Simulation summary

r²SCAN+rVV10//rev-vdW-DF2 run on reaction Ir(hfac)(CO)2* + O* → Ir(CO)2* + CF3C(O)2CHC(CF3)O* on Ir(111), hfac: hexafluoroacetylacetonate (remark: this method puts whole depositions too far uphill) finished: reaction energy for separately adsorbed reactants and products = 0.39 eV
optB88-vdW//r²SCAN+rVV10 run on non-crystalline SiO2 with 4.1 surface OH groups per square nanometer, reaction Ru(PhEt)(Et-chd) → Ru(PhEt)* + Et-chd (Ru(PhEt)(Et-chd) = (1-ethyl-1,4-cyclohexadiene)(ethylbenzene)ruthenium) at a full inhibitor layer of butylphosphonic acid (bound by BuPO3H2 + OH* → PC4H10O3* + H2O; 3.4 per nm²), less one molecule per cell,, 1.45 nm² cell (remark: not checked against measurements; one patch of a glass that a learned potential made; the separated products may be too high; the slab has a lower form) finished: ΔE_r for non-interacting reactants going to non-interacting products = 1.93 eV
rev-vdW-DF2 run on CH2NH2* → CH2* + NH2* on W(110) (remark: not checked against measurements) finished: reaction energy for separately adsorbed reactants and products = -1.07 eV
r²SCAN+rVV10//rev-vdW-DF2 run on CHNH2* → NH2* + CH* on Co(0001) (remark: not checked against measurements) finished: reaction energy for separately adsorbed reactants and products = -0.35 eV
PBE0-D3(BJ) on r²SCAN+rVV10 geometries run on non-crystalline La2Si2O7, reaction La-O + HF → La-F + H-O of one molecule with one La-O bond, lowest found in a search over such bonds (remark: the same calculation in r2SCAN+rVV10 missed its lab check on reaction energies; a learned potential made the glass; the search is unsure in glasses with a metal; the attacked bond doesn't fully break) finished: E(product) − E(empty glass) − E(free molecule) = -2.46 eV
r²SCAN+rVV10//rev-vdW-DF2 run on the reaction CNH* → NH* + C* on Si-terminated tetragonal WSi2(112) (remark: not checked against measurements; the surface itself rearranges) finished: reaction energy for separately adsorbed reactants and products = -0.29 eV
RPBE//rev-vdW-DF2 run on Rh(acac)(CO)2* → Rh(CO)2* + acac* on Rh(111), acac: acetylacetonate (remark: this method puts whole depositions too far uphill) finished: reaction energy for separately adsorbed reactants and products = 0.41 eV
RPBE//rev-vdW-DF2 run on reaction Ti(N(CH3)2)2(NH2)(Cp)* + H* → Ti(N(CH3)2)(NH2)(Cp)* + HN(CH3)2* on N/Ti-terminated TiN(100) (remark: this method puts whole depositions too far uphill) finished: reaction energy for separately adsorbed reactants and products = -1.56 eV
optB88-vdW//rev-vdW-DF2 run on the reaction cyclo[C(CC)CCCHCHCH]* → cyclo[CCCCHCHCH]* + C2* on Ru(10-15) (remark: not checked against measurements) finished: reaction energy for separately adsorbed reactants and products = 0.10 eV
RPBE//rev-vdW-DF2 run on the reaction SiF2I* → SiF2* + I* on Ru/Si-terminated CsCl-type RuSi(110) (remark: not checked against measurements) finished: reaction energy for separately adsorbed reactants and products = -0.05 eV
optB88-vdW//rev-vdW-DF2 run on reaction Ni(Me-amd)* → Ni* + Me-amd* on Ni-terminated δ-Ni2Si(100) (axes b < a < c), Me-amd: N,N'-dimethylacetamidinate (remark: this method puts whole depositions too far uphill) finished: reaction energy for separately adsorbed reactants and products = 0.05 eV
optB88-vdW//rev-vdW-DF2 run on Al(CH3)* → Al* + CH3* on the Al/Sc-terminated Al3Sc(111) surface (remark: this method puts whole depositions too far uphill) finished: reaction energy for separately adsorbed reactants and products = 0.29 eV
rev-vdW-DF2//r²SCAN+rVV10 run on bare C54-phase TiSi2(001), reaction MoO2Cl2 → MoO2Cl* + Cl* at a full inhibitor layer of (dimethylamino)trimethylsilane (bound by SiMe3(NMe2) → SiC3H9* + C2H6N*; 1.3 per nm²), less one molecule per cell,, 1.57 nm² cell (remark: not checked against measurements; its electronic state is in doubt; the slab has a lower form) finished: E(adsorbed products) − E(separated reactants) = -4.77 eV
r²SCAN+rVV10 run on bare Mo(110), reaction GaMe3 → C3H8Ga* + H* (by C-H scission; GaMe3 = trimethylgallium), 1.12 nm² cell (remark: not checked against measurements) finished: E(adsorbed products) − E(separated reactants) = -2.44 eV
rev-vdW-DF2 run on formation of dmap* and SiH3* from SiH3OCH(CH2N(CH3)2)(CH3)* on the (111) surface of copper, dmap: 1-dimethylamino-2-propoxide (remark: not checked against measurements) finished: reaction energy for separately adsorbed reactants and products = -0.12 eV
optB88-vdW//rev-vdW-DF2 run on reaction Al(acac)I2* → Al(acac)I* + I* on Al-terminated θ-CuAl2(001), acac: acetylacetonate (remark: this method puts whole depositions too far uphill; an adsorbate has partly split; the surface itself rearranges) finished: reaction energy for separately adsorbed reactants and products = -0.17 eV